We ran r2SCAN-D4//ωB97X-D3(BJ) on gaseous RuI2(CO)3 (name: tricarbonyldiiodoruthenium) (remark: not checked against measurements; includes a large, rough spin-orbit shift) and found that its vertical IP is 8.20 eV.

We ran B2GP-PLYP-D3(BJ)//ωB97X-D3(BJ) on gaseous HfMeF2 (name: difluoro(methyl)hafnium) (remark: not checked against measurements) and found that its vertical IP is 7.72 eV, its first adiabatic ionization energy is 7.30 eV, its electron affinity at the fixed neutral geometry is 0.88 eV, its AEA is 0.93 eV and its VDE of the anion is 0.98 eV.

When gaseous SbH2(NCO) (name: dihydrido(isocyanato)antimony) is calculated with CCSD(T)//ωB97X-D3(BJ) (remark: not checked against measurements), the vertical IP is 9.84 eV, the first adiabatic ionization energy is 9.43 eV, the AEA is 0.84 eV and the VDE of the anion is 2.16 eV.

We ran PBE0-D3(BJ)//ωB97X-D3(BJ) on gaseous IrMe (name: methyliridium) (remark: not checked against measurements) and found that its vertical IP is 8.23 eV, its first adiabatic ionization energy is 8.21 eV, its electron affinity at the fixed neutral geometry is 1.02 eV, its AEA is 1.08 eV and its VDE of the anion is 1.07 eV.

We ran B2GP-PLYP-D3(BJ)//ωB97X-D3(BJ) on gaseous NiCl2(NCMe) (name: (acetonitrile)dichloronickel) (remark: not checked against measurements; an electronic state is unsure) and found that its vertical IP is 10.10 eV.

When gaseous W(CO)5(NH3) (name: amminepentacarbonyltungsten) is calculated with PBE0-D3(BJ)//ωB97X-D3(BJ) (remark: not checked against measurements), the vertical IP is 7.69 eV, the first adiabatic ionization energy is 7.58 eV, the electron affinity at the fixed neutral geometry is 0.81 eV, the AEA is 0.97 eV and the VDE of the anion is 1.05 eV.

When gaseous AlH(OMe) (name: hydrido(methoxo)aluminium) is calculated with ωB97M-V//ωB97X-D3(BJ) (remark: not checked against measurements), the vertical IP is 7.60 eV, the first adiabatic ionization energy is 6.71 eV, the electron affinity at the fixed neutral geometry is 0.81 eV, the AEA is 1.21 eV and the VDE of the anion is 1.51 eV.

We ran ωB97M-V//ωB97X-D3(BJ) on gaseous GaCl(OEt) (name: chloro(ethoxo)gallium) (remark: not checked against measurements) and found that its vertical IP is 8.71 eV, its first adiabatic ionization energy is 7.53 eV, its electron affinity at the fixed neutral geometry is 1.99 eV, its AEA is 2.76 eV and its VDE of the anion is 3.36 eV.

We ran r2SCAN-D4//ωB97X-D3(BJ) on gaseous SiF2BrI (name: bromodifluoroiodosilane) (remark: this method's mean absolute error is over its lab check's limit) and found that its vertical IP is 10.12 eV.

When gaseous MoClI (name: chloroiodomolybdenum) is calculated with B2GP-PLYP-D3(BJ)//ωB97X-D3(BJ) (remark: not checked against measurements), the vertical IP is 8.35 eV, the first adiabatic ionization energy is 8.23 eV and the AEA is 2.59 eV.

When gaseous RhI4 (name: rhodium tetraiodide) is calculated with B2GP-PLYP-D3(BJ)//ωB97X-D3(BJ) (remark: not checked against measurements), the vertical IP is 8.04 eV.

When gaseous CClI (name: chloroiodomethylene) is calculated with B2GP-PLYP-D3(BJ)//ωB97X-D3(BJ), the vertical IP is 9.14 eV and the first adiabatic ionization energy is 8.43 eV.

When gaseous AlS (name: aluminium monosulfide) is calculated with PBE0-D3(BJ)//ωB97X-D3(BJ) (remark: not checked against measurements), the vertical IP is 9.26 eV, the first adiabatic ionization energy is 9.06 eV, the electron affinity at the fixed neutral geometry is 2.51 eV, the AEA is 2.56 eV and the VDE of the anion is 2.58 eV.

We ran B2GP-PLYP-D3(BJ)//ωB97X-D3(BJ) on gaseous Ni(CO)2(N2) (name: dicarbonyl(dinitrogen)nickel) (remark: not checked against measurements; the double hybrid and the other functionals disagree; an electronic state is unsure) and found that its vertical IP is 9.72 eV.

When gaseous ZnMe(NHtBu) (name: (tert-butylamido)(methyl)zinc) is calculated with r2SCAN-D4//ωB97X-D3(BJ) (remark: not checked against measurements), the vertical IP is 7.64 eV and the first adiabatic ionization energy is 7.45 eV.

When gaseous Ir(CO)(PH3) (name: carbonyl(phosphine)iridium) is calculated with B2GP-PLYP-D3(BJ)//ωB97X-D3(BJ) (remark: not checked against measurements), the vertical IP is 7.90 eV and the VDE of the anion is 2.20 eV.

We ran ωB97M-V//ωB97X-D3(BJ) on gaseous MoF5(SMe) (name: pentafluoro(methanethiolato)molybdenum) (remark: not checked against measurements) and found that its vertical IP is 10.48 eV, its first adiabatic ionization energy is 9.51 eV, its electron affinity at the fixed neutral geometry is 3.30 eV and its AEA is 4.09 eV.

We ran PBE0-D3(BJ)//ωB97X-D3(BJ) on gaseous SiHMe2 (name: hydridodimethylsilicon) (remark: not checked against measurements) and found that its vertical IP is 7.73 eV, its first adiabatic ionization energy is 6.77 eV, its electron affinity at the fixed neutral geometry is 0.24 eV and its VDE of the anion is 1.33 eV.

We ran r2SCAN-D4//ωB97X-D3(BJ) on gaseous InMe2(CH2SiMe3) (name: dimethyl(trimethylsilylmethyl)indium) (remark: not checked against measurements) and found that its vertical IP is 8.11 eV, its first adiabatic ionization energy is 7.39 eV, its AEA is 0.53 eV and its VDE of the anion is 1.19 eV.

When gaseous ZnMe2(OMe2) (name: (dimethyl ether)dimethylzinc) is calculated with PBE0-D3(BJ)//ωB97X-D3(BJ) (remark: not checked against measurements), the vertical IP is 8.59 eV and the first adiabatic ionization energy is 7.77 eV.

We ran r2SCAN-D4//ωB97X-D3(BJ) on gaseous Si2H3 (name: disilenyl radical) (remark: not checked against measurements) and found that its vertical IP is 8.55 eV, its electron affinity at the fixed neutral geometry is 2.12 eV and its VDE of the anion is 2.25 eV.

When gaseous WO2Cl2 (name: dichlorodioxotungsten) is calculated with r2SCAN-D4//ωB97X-D3(BJ) (remark: not checked against measurements), the vertical IP is 11.43 eV, the first adiabatic ionization energy is 11.22 eV, the electron affinity at the fixed neutral geometry is 1.37 eV, the AEA is 2.01 eV and the VDE of the anion is 2.68 eV.

We ran B2GP-PLYP-D3(BJ)//ωB97X-D3(BJ) on gaseous TiI3 (name: titanium triiodide) and found that its vertical IP is 7.67 eV.

We ran PBE0-D3(BJ)//ωB97X-D3(BJ) on gaseous SiH2FBr (name: bromofluorosilane) and found that its vertical IP is 11.04 eV and its first adiabatic ionization energy is 10.77 eV.

When gaseous Sc(NH2)3 (name: triamidoscandium) is calculated with CCSD(T)//ωB97X-D3(BJ) (remark: not checked against measurements), the vertical IP is 9.10 eV and the first adiabatic ionization energy is 8.47 eV.

We ran r2SCAN-D4//ωB97X-D3(BJ) on gaseous PtO2 (name: platinum dioxide) (remark: not checked against measurements; the double hybrid and the other functionals disagree) and found that its vertical IP is 11.40 eV and its VDE of the anion is 2.93 eV.

When gaseous Fe(C6H6) (name: (benzene)iron) is calculated with CCSD(T)//ωB97X-D3(BJ) (remark: not checked against measurements), the vertical IP is 6.26 eV and the electron affinity at the fixed neutral geometry is 0.46 eV.

We ran ωB97M-V//ωB97X-D3(BJ) on gaseous MoF4Cl2 (name: dichlorotetrafluoromolybdenum) (remark: not checked against measurements) and found that its vertical IP is 12.40 eV, its first adiabatic ionization energy is 10.95 eV, its electron affinity at the fixed neutral geometry is 4.43 eV, its AEA is 4.80 eV and its VDE of the anion is 5.09 eV.

When gaseous CF3CN (name: trifluoroacetonitrile) is calculated with ωB97M-V//ωB97X-D3(BJ), the vertical IP is 14.03 eV, the first adiabatic ionization energy is 13.55 eV and the AEA is 0.09 eV.

We ran CCSD(T)//ωB97X-D3(BJ) on gaseous SeH(NCO) (name: hydrido(isocyanato)selenium) (remark: not checked against measurements) and found that its vertical IP is 9.34 eV, its first adiabatic ionization energy is 9.18 eV, its AEA is 1.54 eV and its VDE of the anion is 3.31 eV.

When gaseous MoO2Cl2(SMe2) (name: dichloro(dimethyl sulfide)dioxomolybdenum) is calculated with ωB97M-V//ωB97X-D3(BJ) (remark: not checked against measurements), the vertical IP is 10.12 eV, the ionization energy (adiabatic, cation rearranged) is 8.28 eV, the electron affinity at the fixed neutral geometry is 1.90 eV, the AEA is 2.46 eV and the VDE of the anion is 2.82 eV.

We ran r2SCAN-D4//ωB97X-D3(BJ) on gaseous SiMe3(tBu) (name: (tert-butyl)trimethylsilane) (remark: not checked against measurements) and found that its vertical IP is 8.87 eV and its first adiabatic ionization energy is 7.94 eV.